α-cristobalite SiO₂(101) with 4.9 Q³ silanols per nm², reaction O-H* + HfCl4 → O-HfCl3* + HCl at a full inhibitor layer of (dimethylamino)trimethylsilane (bound by SiMe3(NMe2) + H* → SiC3H9* + C2H7N; 2.5 per nm²), less one molecule per cell,, cell footprint 1.63 nm² / HSE06-D3(BJ)//r2SCAN+rVV10 (remark: not checked against measurements; from a constrained structure, not a true saddle) / transition-state energy (relative to the separated reactants): -0.54 eV / activation barrier (from the adsorbed state): 0.69 eV / shift of the transition-state energy by the inhibitor (inhibited less uninhibited surface, each at its best site): 0.37 eV